DFT results

| Crystal | Symmetry | System | Functional | Remark | d_NN(Ag–O) [Å] | k_stretch(Ag–O) for the nearest O [eV/Å²] | Interatomic distance r_Ag–O (2nd nearest O) [Å] | Ag–O stretching force constant for the 2nd nearest O atom [eV/Å²] | Distance from Ag to each of its 3rd to 4th closest O neighbors [Å] | Ag–O stretching force constant for the 3rd to 4th nearest O atoms [eV/Å²] |
|---|---|---|---|---|---|---|---|---|---|---|
| ZnInGaO4 | R3m | Ag on Ga's site, ordered model, neutral | DFT-HSE06 | its small supercell probably lowers the symmetry | 1.96 | 13.2 | 1.97 | 12.3 | 2.10 | 4.8 |